DFT results

Cs3Sr2PbCl9 (space group P-3m1) by r2SCAN+D3(BJ) (remark: doubtful: it includes the strain energy of another functional's geometry) -> mixing energy relative to CsPbCl3 and CsSrCl3 in the Pm-3m structure 4.814 meV atom⁻¹